First-principles data

- Ti$_{2}$CuAl in No. 156: SevenNet-0 (machine-learned potential) enthalpy of formation -0.15 eV/atom
- Y3AlO6 in R3: SevenNet-l3i5+D3(BJ) (machine-learned potential) enthalpy of formation -3.40 eV/atom
- Mg2ZrHfS6 in R3: PET-OMat-S (machine-learned potential) enthalpy of formation -1.47 eV/atom
- GeBiSbS4 in I-4m2: PBEsol enthalpy of formation -0.24 eV/atom